DFT results

RPBE ΔSCF on r²SCAN+rVV10 geometries run on Ru(0001), with a quarter layer of O in hcp hollows (2×2), surface Ru atom (bonded to 9 Ru, and to N of the adsorbate; 1.1 Å below the adsorbate-free surface's top heavy atom) beside intact adsorbed HNEtMe, coverage 0.99 per nm² (remark: its lab check passed, but had no case like this) finished: core-level Ru 3d5/2 binding energy (from the Fermi level, calibrated to one measured line) = 279.69 eV, core-level Ru 3d5/2 binding-energy shift (relative to the substrate's own line) = -0.31 eV
RPBE ΔSCF on r²SCAN+rVV10 geometries run on bare RuAl(110), surface Ru atom (bonded to 6 Al and 4 Ru, and to Ru of the adsorbate; 0.1 Å above the adsorbate-free surface's top heavy atom; Ru-Al 2.53 to 2.63 Å, Ru-Ru 2.98 to 3.10 Å, Ru-adsorbate Ru 3.02 Å) beside intact adsorbed (benzene)(1,3-cyclohexadiene)ruthenium, coverage 1.00 per nm² (remark: its lab check passed, but had no case like this; partly dissociated, with a bond stretched by over 18%; its calibration, in a metal, may not carry over; at best metastable, as a reacted form is lower) finished: core-level Ru 3d5/2 binding energy (from the Fermi level, calibrated to one measured line) = 278.68 eV
PBEsol ΔSCF on r²SCAN+rVV10 geometries run on bare (001) surface of monoclinic HfO2, Ru atom (bonded to 7 C, and to O of the surface) of intact adsorbed Ru(EtCp)2, areal coverage of 0.95 per square nanometer (remark: its lab check passed, but had no case like this; the surface is metastable, as it has a lower form; partly dissociated, with a bond stretched by over 18%; its calibration, in a metal, may not carry over; a bond of the surface opens; less sure for a transition metal in a compound) finished: core-level Ru 3d5/2 binding energy (from the vacuum level of the adsorbate-free surface, calibrated to one measured line) = 285.88 eV